According to RPBE//r2SCAN+rVV10, the reaction N-H* + ZrCp(NMe2)3 → N-Zr(C5H5)(NMe2)2* + HNMe2 (first ligand exchange) on AlN(10-10), with one NH2 on each top Al and one H on each top N (0.93 nm² cell) (remark: r2SCAN+rVV10 missed its lab check on barriers) has an Ea (relative to the adsorbed state) of 2.03 eV, a saddle-point energy relative to the separated reactants of 2.59 eV and a ΔE‡_rev (adsorbed products) of 0.20 eV.
At the rev-vdW-DF2 level, one titanium atom incorporated on the silicon sublattice in the outermost plane of the silicon-terminated (011) face of PtSi (axes b < a < c) (remark: this method missed its lab check on pure metals; magnetic, but relaxed without spin) shows a formation energy of substitutional Ti on the Si site (referenced to the elemental solids) of 0.51 eV and a seg. energy (ref. like site at depth 5.1 Å, negative favors this site) of 0.24 eV.
According to optB88-vdW//rev-vdW-DF2, Ru(CH3C(O)CC(CH3)O)(acac)2 adsorbed on Al-terminated RuAl(100) (acac: acetylacetonate) (remark: the same calculation in rev-vdW-DF2 missed its lab check; close to its periodic image, so may depend on the cell's size) has a formation energy relative to Ru(s), CH4(g), H2O(g) and H2(g) of 10.18 eV.
According to r2SCAN-D4/SMD//B3LYP-D4, the Ge-S hydrolysis step in acidic wet etching of GeS2 (modeled by the GeH2(OH)-SGeH3 cluster) with aqueous H3O⁺ (3 further explicit waters, etchant at 1 mol/L, direct path with no adduct) (remark: this method missed its lab check; probably too high, as the hydronium must stay beside the bond) has an activation free energy at 25 °C (largest rise from the reactants or any earlier minimum) of 90.2 kJ mol⁻¹ and a decadic logarithm of the Eyring–Polanyi rate per bond in s⁻¹ at 25 °C with etchant at 1 mol dm⁻³ of -3.0.
At the harmonic transition-state theory on optB88-vdW//rev-vdW-DF2 level, the elementary step CH3OH* + Cl* → CH3O* + HCl* on Ru(0001) (remark: the same calculation in rev-vdW-DF2 missed its lab check on barriers; only an estimate, as no saddle converged) shows a log10 of the forward reaction rate per site in s⁻¹ at unit coverages and 200 °C of -0.2, a log10 of the forward reaction rate per site in s⁻¹ at unit coverages and 300 °C of 2.2, a log10 of the forward reaction rate per site in s⁻¹ at unit coverages and 400 °C of 3.9 and a log10 kb (s⁻¹ per site, unit coverages) at 300 °C of 11.6.
According to transition-state theory on HSE06-D3(BJ)//r2SCAN+rVV10, the etch step *OH + *OH → *O + H2O(g) (H2O forming from OH and a neighbouring OH; once the site has reacted with 2 HCl) on bare a-HfO2 (1.19 nm² cell) (remark: not checked against measurements; one patch of a glass that a learned potential made; the initial surface may have a lower form; the products lie above the transition state) has a log10 k for crossing the barrier at 25 °C (k in s⁻¹) of -7.0, a log10 k for crossing the barrier at 250 °C (k in s⁻¹) of 1.6 and a log10 k for crossing the barrier at 600 °C (k in s⁻¹) of 6.2.
According to r2SCAN+rVV10 on r2SCAN geometries, an extra Cu atom in amorphous Na2Si2O5 (charge +1, mean over cells) (remark: not checked against measurements; a learned potential made the glass; a saddle is unconfirmed; a lower path may be missing) has a diffusion barrier for 10 Å of travel starting at the global-minimum site of 1.87 eV.
At the HISS level, P on In's site near the interface of HfO2 on In-terminated InP(001) (3.6 Å into the InP from interface 1, the upper cation-terminated (001) face of InP against HfO2, at a site bonded to 4 P) (remark: one site in one model; includes a wider rearrangement of the stack; its depth differs with its charge; the same calculation in HSE06 missed its lab check) shows an effective correlation energy U for defect charge q = +1 of -0.34 eV.
At the rev-vdW-DF2 level, the band of the bend of CH bonded to two C (mixed with the C-C stretch of CH bonded to two C; the highest in wavenumber of 8 such; 2 modes per cell) at the reacting site after the step aniline → NHPh* + H* (aniline dissociates at a bond to H) on clean (111) surface of copper (0.9 nm² cell) (remark: not checked against measurements; the product may have lower forms) shows a surface-normal component of the infrared intensity per cell of 3.6 km/mol.
At the r2SCAN on r2SCAN+rVV10 geometries level, one Xe atom in amorphous SiOCN (hydrogen content 11 at.%, cell composition Si40O40N18C10H14) (at one cell's lowest site, centred 2.84 Å from the nearest atom of the undisturbed glass, closest contact Xe to H 2.87 Å) (remark: not checked against measurements; the glass is a bond-switching model) shows a binding energy of the dissolved species in the host (free gas as zero, negative if bound) of 0.00 eV.
At the HSE06 on r2SCAN geometries level, a Ga atom (neighbours O at 1.82, 1.89, 1.89 and 1.91 Å; nearest metal Zn at 2.76 Å; 2.76 Å from the defect) at interstitial H (charge 0; as H on metal; nearest metals Zn at 1.7 Å, Ga at 2.8 Å, Ga at 2.8 Å, Zn at 3.0 Å and Zn at 3.1 Å) in amorphous mixed oxide of indium, gallium and zinc in the atomic proportions 1:3:2 (remark: a learned potential made the glass; the structure isn't a minimum in HSE06; this form is never the stable one in HSE06) shows a s-orbital spin population in the atom's PAW sphere of -0.001 electrons, a l = 1 projected spin population in the atom's PAW augmentation sphere of -0.002 electrons and a local d spin magnetization in the PAW sphere of 0.000 electrons.
At the r2SCAN meta-GGA level, the complex formed by a Ge-for-Ga substitution and the N self-interstitial (Ge(Ga)–N(i)) in GaN (gallium nitride) (charge 0, atom: N with 1 Ge at 1.90 Å and 3 Ga at 1.98 to 1.99 Å, 1.9 Å from the defect) shows a ground-state Bader charge of N of -1.60 e and a Δq_Bader(N) relative to the pristine bulk of 0.01 e.
At the optB88-vdW//rev-vdW-DF2 level, the elementary step NbI5* + SiH3* → NbI4* + SiH3I* on Si-terminated NbSi2(10-12) (remark: this method puts whole depositions too far uphill; the surface itself rearranges) shows a reaction energy for separately adsorbed reactants and products of -0.02 eV.
According to optB88-vdW//rev-vdW-DF2, a layer of CH3O adsorbed on the nickel/silicon-terminated (010) face of NiSi (indexed with b < a < c) (1.16 nm² cell) (remark: not checked against measurements; the surface itself rearranges) has an average formation energy ΔE_form per adsorbed species at 8.7 adsorbates/nm², with gaseous CH4, H2O and H2 as references of 0.01 eV and an average formation energy ΔE_form per adsorbed species at 9.5 adsorbates/nm², with gaseous CH4, H2O and H2 as references of 0.15 eV.
At the PBEsol at r2SCAN's lattice level, the complex formed by the H interstitial and the O interstitial (H(i)–O(i)) in Si (silicon) (charge -1, Cs symmetry, local vibrational mode: the highest of 5, mainly a stretch of Si-H) shows a harmonic frequency calculated in the 64-atom host supercell with one k-point of 1264 cm⁻¹.
According to PBEsol + dilute-defect thermodynamics, Al3Nb (space group I4/mmm) (0.2 at.% excess Nb, D022 structure) (remark: the same calculation in r2SCAN missed its lab check on diffusion in compounds) has an effective activation energy of Al vacancy diffusion along the c axis at 300 °C (formation + migration) of 2.76 eV, an effective activation energy for diffusion along c via the Al antisite-vacancy pair at 300 °C (formation + migration) of 12.82 eV, an effective activation energy for diffusion along c via the Nb antisite-vacancy pair at 300 °C (formation + migration) of 2.78 eV and an apparent activation energy for diffusion parallel to c by the Al interstitial mechanism at 300 °C, formation and migration energies combined of 5.83 eV.
At the harmonic transition-state theory on optB88-vdW//rev-vdW-DF2 level, CHCCHCC* → CCCHCC* + H* on Al/Rh-terminated RhAl(110) (remark: the same calculation in rev-vdW-DF2 missed its lab check on barriers) shows a log10(kf/s⁻¹) at 200 °C of 3.7, a log10(kf/s⁻¹) at 300 °C of 5.4, a log10(kf/s⁻¹) at 400 °C of 6.6 and a log10 kb (s⁻¹ per site, unit coverages) at 300 °C of 6.3.
According to r2SCAN+rVV10, SiMeCl3 adsorbed on bare α-Al2O3(0001) (coverage 0.73 per nm², intact) (remark: not checked against measurements; at best metastable, as a reacted form is lower in r2SCAN+rVV10) has an E_ads (negative for stable adsorption) of -0.92 eV.
According to r2SCAN+rVV10, a free-standing (001) slab of polar orthorhombic (Pca21) Hf0.5Zr0.5O2 with 6 cation layers (polar axis c, Hf and Zr in alternate planes, with 1 × (F⁻ added on the positive face and H⁺ added on the negative face) per 26 Å² cell) (remark: not checked against measurements; sensitive to the arrangement of H) has an E_vac(P+ face) − E_vac(P− face) of -0.02 eV.
According to r2SCAN meta-GGA, wurtzite Al0.67Sc0.33N with Ca on 4.17% of the cation sites and O on 4.17% of the anion sites (stress-free, one quasi-random Al30Sc16Ca2N46O2 cell) (remark: not checked against measurements) has a lattice constant a of 3.303 Å and a lattice parameter c of 4.977 Å.
At the HSE06 hybrid DFT level, cubic Ru3ScC (space group #221) (r2SCAN structure) shows a mean Fermi velocity vF of 6.58 ×10⁵ m/s.
According to r2SCAN with semicore states, an O atom (bonded to 2 In and 2 Zn at 1.95 to 2.20 Å) in amorphous InGaZnO4 of low density (4.75 g/cm³) (defect-free, quenched sample 4) (remark: such values missed their lab check; a learned potential made the glass) has a ¹⁷O quadrupole coupling C_Q (eQV_zz/h) of -1.22 MHz.
According to harmonic transition-state theory on r2SCAN+rVV10//rev-vdW-DF2, SiHN(C(CH3)(NCH3))(CH3)* → Me-amd* + SiH* on the Ir(111) surface (Me-amd: N,N'-dimethylacetamidinate) (remark: the same calculation in rev-vdW-DF2 missed its lab check on barriers) has a log10(kf/s⁻¹) at 200 °C of 10.6, a log10(kf/s⁻¹) at 300 °C of 11.0, a log10(kf/s⁻¹) at 400 °C of 11.4 and a log10 kb (s⁻¹ per site, unit coverages) at 300 °C of 7.4.
According to r2SCAN meta-GGA, P42/nmc ZrO2 containing 3.12 cation% Gd, 3.12 cation% Sc and compensating vacancies on 1.56% of O sites (stress-free, one quasi-random Zr30GdScO63 cell) (remark: the same calculation in r2SCAN+rVV10 missed its lab check) has an energy relative to the polar o-phase (Pca2_1) of 5.1 meV per formula unit.